Simulation summary

GaAlO$_{3}$ (gallium aluminum oxide) in R32, neutral Ga-on-Al antisite defect ($\mathrm{Ga_{Al}}$), 40-atom cell, chemical potentials of the pure elements / PBE+D3 (remark: doubtful: it includes the strain energy of another functional's geometry) / E$_{form}$ 3.01 eV
In$_{2}$GaAlO$_{6}$ (indium gallium aluminum oxide) in P$\bar{6}$m2, neutral vacancy on the In sublattice ($\mathrm{V_{In}}$), 30-atom cell, chemical potentials of the pure elements / PBEsol+D3(BJ) (remark: doubtful: it includes the strain energy of another functional's geometry) / E$_{form}$ 9.49 eV